Simulation summary

one Li atom on free-standing monolayer GaS with one S vacancy in the upper face (at the transition state for passing through) was studied in r2SCAN+rVV10, where its h above the central plane of the sheet equals -1.58 Å, its Bader charge of Li equals 0.85 e, its Hirshfeld-partitioned spin magnetization on Li equals 0.01 Bohr magnetons, its net spin magnetization equals 1 Bohr magnetons, its shortest lithium–sulfur distance equals 2.21 Å and its shortest lithium–gallium distance equals 2.33 Å.